Computed values

| Compound | Symmetry | System | Theory | Density of states within about 0.2 eV of the Fermi energy [states/eV per atom] |
|---|---|---|---|---|
| Sc2FeAlC | P4/mmm | - | MVS | 0.512 |
| cubic Mo3Sb (molybdenum antimonide) | Pm-3n | ε_biax = +3% in the (001) plane | AM05 | 0.745 |